tetragonal BaCaW₂O₈ (I4̄) was studied in mBJ (remark: doubtful), where its reciprocal of the direction-averaged inverse hole effective mass equals 3.000 m0.
Within r²SCAN+SOC, cubic TiCo₂Ga (Fm3̄m) is found to have a magnetization M of 0.26 μ_B/atom. As measured, it has a saturation moment per atom of 0.188 μB (L2_1).
monoclinic PbCd₂ZnSe₄ (Pm) ((001) biaxial strain, ε = -2.4%) was studied in DFT (r2SCAN) (remark: without LO-TO splitting), where its ω_max(Γ) equals 213 cm-1.
Within DFT (r2SCAN), MgPtPd2 (P4/mmm) is found to have a ρ0λ along c of 6.277 10⁻¹⁶ Ω m².
Within WC, tetragonal SrCuSeF (P4/nmm) (uniaxial strain ∥ [110]: +2%) is found to have a strain energy Es of 1.460 meV/atom and an applied uniaxial stress (σ > 0 for tension) of 1.280 GPa.
Within r²SCAN+D3(BJ), TaZrMoS6 (P3m1) is found to have a computed VBM–CBM gap of 0.00 eV.
Within N12, cubic gallium niobate (GaNbO₄) (F4̄3m) (uniaxial strain ∥ [110]: +0.75%) is found to have a strain energy Es of 0.180 meV/atom and an applied uniaxial stress (σ > 0 for tension) of 0.366 GPa.
rhombohedral Cd₇Se₃Te₄ (R3m) was studied in HISS, where its computed VBM–CBM gap equals 1.33 eV.
Within DFT (r2SCAN), rhombohedral NbCr₂C₂ (R3̄m) (uniaxial strain ∥ [11̄00]: -0.75%) is found to have a minimum optical phonon frequency ω_min at the Γ point (imaginary modes negative) of 133.5 cm-1.
Within DFT (r2SCAN), SrPdH6 (R-3m) (-2.25% uniaxial strain along [0001], other dimensions held) is found to have a minimum optical phonon frequency ω_min at the Γ point (imaginary modes negative) of 92.69 cm-1, an average electronic part of the relative permittivity of 4.976, a polarization-averaged long-wavelength refractive index of 2.231 and a signed birefringence (nε − nω) of 0.057.
Within DFT (r2SCAN), TaRhCu2 (I4/mmm) is found to have a D_calc of 12.53 g/cc, an avg. NN distance rNN of 2.628 angstrom, a lattice constant a of 3.716 angstrom, a cell parameter along the c axis of 7.888 angstrom and an average nearest-neighbor distance at the 12-coordinate Rh site of 2.682 angstrom.
Within DFT (PBEsol), monoclinic Nb₂V₄N₃ (C2) is found to have an electronic DOS in a window of about ±0.2 eV centered on the Fermi energy of 0.538 states/eV per atom.
orthorhombic zinc aluminate (ZnAl₂O₄) (Cmcm) was studied in DFT (r2SCAN), where its enthalpy of formation equals -2.73 eV atom⁻¹. In the lab, ZnAl2O4 (Fd-3m) shows a formation enthalpy of -2071 kJ/mol (298 K).
wurtzite boron arsenide was studied in DFT (PBEsol), where its maximum phonon frequency at Γ (simulation cell) equals 711.2 cm-1.
BeZn2STeSe (C2) was studied in vdW-DF3-opt1 (remark: doubtful: it includes the strain energy of another functional's geometry), where its enthalpy of formation equals -0.65 eV atom⁻¹.
orthorhombic Ge₃SiO₈ (Pmmm) was studied in DFT (r2SCAN) (remark: without LO-TO splitting), where its ω_max(Γ) equals 896 cm-1.
rhombohedral Mg₃Nb₂O₈ (R3̄m) was studied in DFT (r2SCAN), where its maximum phonon frequency at Γ (simulation cell) equals 863.8 cm-1.
Within MACE-MPA-0+D3(BJ) (machine-learned potential), cubic Ba₄O₃ (P4̄3m) is found to have an enthalpy of formation of -2.19 eV atom⁻¹.
Within DFT-LDA, MgCdZn3O5 (Imm2) is found to have a computed VBM–CBM gap of 0.64 eV.
Within DFT (PBEsol), MoRuCu (I4mm) is found to have a minimum optical phonon frequency ω_min at the Γ point (imaginary modes negative) of 171.4 cm-1.
Within SevenNet-l3i5 (machine-learned potential), trigonal Ca₂IrZn₆ (P3̄m1) is found to have a B0 of 57 GPa.
Within PET-MAD-S 1.6+D3(BJ) (machine-learned potential), tetragonal In₂SbP (P4̄m2) (remark: without LO-TO splitting) is found to have an ω_max(Γ) of 286 cm-1.
rhombohedral niobium disulfide (NbS₂) (R3̄m) was studied in r²SCAN+D3(BJ), where its lattice constant a equals 3.370 angstrom, its cell parameter along the c axis equals 18.10 angstrom, its D_calc equals 4.394 g/cc, its avg. NN distance rNN equals 2.473 angstrom, its minimum distance from S to its nearest neighbors equals 2.473 angstrom and its maximum first-shell bond length around sulfur equals 2.473 angstrom. Experimentally, NbS2 (rhombohedral, R3m) has a density of 4.4 g/cm³ (298 K).
Within optB88-vdW, Sr2ZnCd3Al2Si2 (C2) is found to have an electronic DOS in a window of about ±0.4 eV centered on the Fermi energy of 0.253 states/eV per atom.
Rh4NiIrAl6 (I4/mmm) was studied in PET-OMat-S (machine-learned potential), where its elastic stiffness coefficient c44 equals 108.9 GPa, its ν (Hill average) equals 0.322, its polycrystalline P-wave velocity equals 5.827 km/s, its aggregate shear-wave velocity VS equals 2.986 km/s and its elastic-constant Debye temperature TD equals 419.6 K.
Within DFT (r2SCAN), trigonal MgTlAsCl₆ (P312) is found to have an effective mass of electrons of 1.55 m0.
Within DFT (r2SCAN), cubic Fr₂LuInI₆ (Fm3̄m) is found to have a reciprocal of the direction-averaged inverse hole effective mass of 0.517 m0.
cubic Sr₆SnO₈ (Fm3̄m) was studied in rigid-ion Morse (force field), where its polycrystalline P-wave velocity equals 5.103 km/s, its aggregate shear-wave velocity VS equals 2.919 km/s and its elastic-constant Debye temperature TD equals 371.5 K.
Ca4AsSbO (I4mm) was studied in MACE-MPA-0 (machine-learned potential), where its Voigt–Reuss–Hill shear modulus equals 32.01 GPa, its aggregate Young's modulus Y (VRH) equals 77.74 GPa, its elastic stiffness coefficient c11 equals 95.15 GPa, its elastic stiffness coefficient c12 equals 28.37 GPa, its elastic stiffness coefficient c13 equals 22.56 GPa and its elastic stiffness coefficient c33 equals 74.64 GPa.
tetragonal Cu₂ZnBr₄ (P4̄2m) (pressurized to 1.5 GPa) was studied in HISS, where its computed VBM–CBM gap equals 3.49 eV.
GaAl2P3 (P3m1) (+1% uniaxial strain along [0001]) was studied in PET-OMAD-S+D3(BJ) (machine-learned potential), where its strain energy Es equals 0.873 meV/atom and its applied uniaxial stress (σ > 0 for tension) equals 1.412 GPa.
orthorhombic silver gallium selenide (AgGaSe₂) (Pmn2₁) was studied in hybrid DFT (HSE06) (remark: doubtful: it includes the strain energy of another functional's geometry), where its total energy with respect to the I4̄2d structure equals 93.26 meV/atom.